First-principles data

the Rh(111) (A1)/RuAl(110) (CsCl prototype) heterojunction (layers bottom-up, 10:5 surface cells, max. strain 2.5%, close-packed directions parallel) was studied in r²SCAN (remark: an idealized interface), where its areal Bader charge density of the bottom Rh equals -4.6 e/nm² and its Bader-partitioned net charge per unit area of the upper RuAl equals 4.6 e/nm².
Within HSE, the Ti adatom on free-standing penta-PdSe2 monolayer (remark: a hybrid suits the metal reservoir poorly; not checked against measurements) is found to have a formation energy of the neutral defect relative to hcp Ti of -0.25 eV.
The recoil ejection of SiH from the surface of Si(110), with one H on each top Si atom (kick 50° from the outward normal at a random open azimuth to the group SiH as a whole, which has 3 Si-Si bonds to the surface and whose Si lies 1.22 Å below the highest atom, 1.25 nm² cell at 0 K, one trajectory after a recoil of 12.64 eV) was studied in r²SCAN molecular dynamics, where its maximum atomic displacement in the slab as the SiH clears the surface equals 2.03 Å.
the abstraction reaction RhH(CO)4 + H → Rh(CO)4 + H2 in the gas phase was studied in CCSD(T)//ωB97X-D3(BJ) (remark: the same calculation in ωB97M-V missed its lab check on activation energies; its basis overbinds saddles with such heavy atoms, so the barrier is probably too low), where its enthalpy of activation at 298 K (doublet pathway, from separated reactants) equals -1.0 kJ mol⁻¹.
Within DD-PBE0, interstitial hydrogen in amorphous indium gallium zinc oxide (In:Ga:Zn = 3:2:1) (site-averaged) (remark: a learned potential made the glass; not checked against measurements; in r2SCAN it would probably ionise first at some sites) is found to have an easiest single-hop barrier for hydrogen migration among the metal cations, charge state -1 of 0.79 eV.
Within transition-state theory on optB88-vdW//r²SCAN+rVV10, the reaction [C2H5O]* + HfI4 → I* + [C2H5O]HfI3 at a full inhibitor layer of ethanol (bound by EtOH + OH* → C2H5O* + H2O; 5.9 per nm²), less one molecule per cell, on non-crystalline HfO2 with 6.7 surface OH groups per square nanometer (1.19 nm² supercell, gas pressure 10 Pa) (remark: not checked against measurements; a lower path may exist; from a constrained structure, not a true saddle; in the adsorbed product the ligand only bridges to the surface; one patch of a glass that a learned potential made; the top may be a constrained point on the way into the layer; with estimated vibrations) is found to have a base-10 logarithm of the per-site net rate in s⁻¹ at 150 °C, assuming no competing reactions of 0.6, a base-10 logarithm of the per-site net rate in s⁻¹ at 250 °C, assuming no competing reactions of 0.0 and a base-10 logarithm of the per-site net rate in s⁻¹ at 350 °C, assuming no competing reactions of -0.3.
Interstitial Au in β-Si3N4 [P63/m] was studied in r²SCAN with HSE06 band edges (remark: a lower state may be missing), where its q_max (stable charge states) equals 1 e and its lower limit of the stable charge states equals -1 e.
Within B2GP-PLYP-D3(BJ)//ωB97X-D3(BJ), the loss of I⁻ from PbI4 on gas-phase electron attachment to leave neutral PbI3 (remark: not checked against measurements) is found to have a 0 K thermochemical limit for the reaction of -1.33 eV.
A surface O atom (bonded to 2 Ti, and to Ti of the adsorbate; 1.2 Å below the adsorbate-free surface's top heavy atom) beside the adsorbed product of the step O-H* + O-Ti(NMe2)3* → (O)2Ti(NMe2)2* + HNMe2 (earlier: Ti(NMe2)4 binds at O-H and loses NMe2 as HNMe2) on hydroxylated anatase TiO2 (001) facet with 4.7 singly coordinated OH groups per nm² (0.78 nm⁻² coverage) was studied in r²SCAN+rVV10 (remark: the real surface's full reconstruction is left out; the product may have lower forms), where its shortest O–Ti bond equals 1.91 Å, its d_max(O–Ti) equals 2.38 Å and its distance from surface O to the bonded Ti atom of the adsorbate equals 1.95 Å.
An O atom (bonded to 1 In, 1 Ga and 1 Zn; 2.93 Å from the defect) at an O vacancy holding one H (charge +1; as H on metal; the missing O was bonded to 3 Ga and 1 Zn; nearest metals Ga at 2.1 Å, Zn at 2.2 Å, Ga at 2.4 Å, Ga at 2.5 Å and Ga at 3.1 Å) in amorphous InGaZnO4 of low density (5.53 g/cm³) was studied in LAK on r²SCAN geometries (remark: such values missed their lab check; a learned potential made the glass; the structure isn't a minimum in HSE06), where its ¹⁷O C_Q equals 5.20 MHz.
Within r²SCAN+rVV10//rev-vdW-DF2, adsorbed NO on the (110) surface of molybdenum (A = 1.12 nm²) (remark: lies above a mixture of thinner and denser layers in rev-vdW-DF2) is found to have an E_ads per adsorbate at 16.0 nm⁻² (average, negative = bound) of -2.35 eV.
Bis(2,4-dimethylpentadienyl)ruthenium adsorbed on a full inhibitor layer of aniline (bound by aniline → C6H6N* + ½ H2; 1.9 per nm²) on Ru (0001), bare (1.57 nm² supercell, gas pressure 10 Pa) was studied in transition-state theory on r²SCAN+rVV10 (remark: not checked against measurements; with estimated vibrations), where its log10 θ_eq of the intact molecule at 250 °C, neglecting reactions equals -5.2.
the gas-phase dissociation TiMeF2 → TiMeF + F was studied in ωB97M-V//ωB97X-D3(BJ) (remark: not checked against measurements), where its BDE(0 K) equals 6.40 eV.
an unsupported (110) nanosheet comprising 2 cationic layers of t-ZrO2 (P42/nmc) (indices referred to a 3.6 × 3.6 × 5.2 Å cell, in-plane lattice parameters optimized, as-cut areas used, clean surfaces, symmetry-constrained) was studied in one-shot HSE06 on r²SCAN+rVV10 orbitals and geometries (remark: not checked against measurements; the film left that phase as it relaxed, and what it became depends on the search), where its slab energy in excess of the bulk crystal divided by the total area of both surfaces equals 2.233 J/m² and its ΔE_tot w.r.t. the bulk P21/c phase equals 1940.2 meV per cation.
Within a collision-limit estimate on PBE0-D3(BJ) with Lindemann falloff, the gas-phase reaction CH2CO → CH2 + CO (remark: not checked against measurements; the products need a change of spin) is found to have a log10 of the upper-bound first-order rate constant (s⁻¹) at 300 °C under 100 Pa of N2 of -18.8.
B(Mg) in magnesia (charge 0, spin 1/2, about C3v symmetry, nucleus: Mg with 6 O at 1.96 to 2.13 Å, 4.7 Å from the atom with the most spin, mean of 3 alike) was studied in r²SCAN on HSE06 geometries (remark: the isotropic part lacks core polarization), where its isotropic hyperfine constant a(²⁵Mg) equals -3.27 MHz and its ²⁵Mg axial hyperfine parameter b (A∥ = a + 2b) equals -0.17 MHz.
A surface Co atom (bonded to 7 Si, and to Si of the adsorbate; 0.5 Å below the adsorbate-free surface's top heavy atom) beside reacted SiH2(NEt2)2 (split into C8H21N2Si (on Co and Si) and H (on Co)) on CoSi2(111) without adsorbates, its outer trilayer consisting of one Co plane between two Si planes (0.91 nm⁻² coverage) was studied in PBEsol ΔSCF on r²SCAN+rVV10 geometries (remark: its lab check passed, but had no case like this; other products may be lower), where its cobalt 2p3/2 core-electron binding energy shift (ΔCEBE) from the same level in the substrate equals 0.29 eV.
Heusler Pd2ZrAl [Fm-3m] (geometry optimized at the r²SCAN level) was studied in r²SCAN + Boltzmann transport with a constant mean free path (remark: this method missed its lab check; the lattice has imaginary phonons at 295 K in one or more functionals; the bands' parts of the mean Hall coefficient nearly cancel, so unequal scattering could change even its sign), where its weak-field ordinary Hall coefficient at 295 K equals 0.064 ×10⁻¹⁰ m³/C.
The band of the antisymmetric C-H stretch of CH3 bonded to C (5 modes per cell) at the reacting site before the step O-H* + O-Hf(NEtMe)3* → (O)2Hf(NEtMe)2* + HNEtMe (earlier: Hf(NEtMe)4 binds at O-H and loses NEtMe as HNEtMe) on amorphous SiO2 with 4.1 OH per nm² (1.5 nm² cell) was studied in GGA-PBEsol (remark: not checked against measurements; one small patch, and a learned potential made the glass; rough, from few k-points), where its sum of the two in-plane components of the infrared intensity per cell equals 70 km/mol.
Within r²SCAN+rVV10, W_6/NH-TiN(111) (full NH layer on the next N sites) (remark: an idealized termination; this method missed its lab check; reactions weren't searched for, so a lower one may exist) is found to have a ΔE (surface-bond-breaking vs lowest-energy intact configuration) of -2.12 eV.
Within HSE06-D3(BJ)//r²SCAN+rVV10, the reaction Ru(acac)3 → Ru(acac)2* + acac* (Ru(acac)3 = tris(acetylacetonato)ruthenium) on amorphous Ta2O5 with 4.7 OH per nm² (1.27 nm² cell) (remark: not checked against measurements; one patch of a glass that a learned potential made; other bonds change too; the slab has a lower form) is found to have a reaction energy from the separated reactants to the adsorbed products, with the surface annealed of -0.29 eV.
Within r²SCAN-D4//ωB97X-D3(BJ), gas-phase ion-pair production with cation rearrangement (e⁻ + SnCl3(NC4H8) → SnCl3⁻ + NC4H8⁺ + e⁻) (ligand: pyrrolidino) (remark: not checked against measurements) is found to have a 0 K thermochemical limit for the reaction of 3.57 eV.
a shorted thin-film capacitor of wurtzite-structured AlN(0001) with N-terminated VN(111) as top and bottom electrodes (8 cation layers, mismatch taken up by straining the rock-salt VN, abrupt interfaces, no domain walls) was studied in PBEsol on r²SCAN+rVV10 geometries (remark: the same calculation in HSE06 missed its lab check; the electrode is strained by up to 5.6%; an electrode reconstructed), where its n-type SBH (polarization away from the interface) equals 3.02 eV, its n-type Schottky barrier with polarisation pointing towards the interface equals 3.50 eV, its E_F − E_V at the interface that the polarisation points away from equals 1.22 eV and its hole SBH at the interface on the head side of the polarization vector equals 0.74 eV.
Within r²SCAN+rVV10, an isolated Mn atom on suspended defect-free graphene, strained 4% biaxially in tension (as adsorbed) (remark: this method missed its lab check) is found to have a vertical distance from the sheet midplane of 2.02 Å.